Ag4SSe3Te4Y4 in Pm, no. 6 by HSE06 → cell parameter a 7.972 Å, lattice parameter b 4.592 Å, c lattice constant 12.05 Å, mass density 6.045 g/cm^3, mean nearest-neighbour (NN) spacing 2.807 Å, β (conventional cell) 102.8 degrees
ReSTe in P63mc, no. 186 by r²SCAN+rVV10 → mean density of states in a window of roughly ±0.2 eV centred on E_F 0.773 states/eV per atom
AgGdMg2 in I4/mmm, no. 139 by TASK → net magnetic moment μ 0.0 Bohr magnetons per atom
AgO7ScV2 in C2, no. 5, -1.6% [100] uniaxial strain by HSE06 → calculated min. direct gap 3.633 eV, elastic strain energy 1.188 meV atom⁻¹, uniaxial stress σ (positive in tension) -1.572 GPa
AgPd4Sn in F-43m, no. 216 by PBEsol → V/N 17 Å3/atom
La2O7Pd2 in Fd-3m, no. 227 by HSE06 → calculated min. direct gap 2.614 eV, hole effective mass (harmonic mean over directions) 1.746 m0
vanadium dioxide (VO2) in Pnma, no. 62 by revTPSS → maximum local spin moment 1.052 Bohr magnetons
SSeTa in Pm, no. 6 by HSE06+D3(BJ) → calculated energy gap 0.0 eV [measured: SSeTa (1T, P-3m1): band gap 0 eV (a metal, no gap)]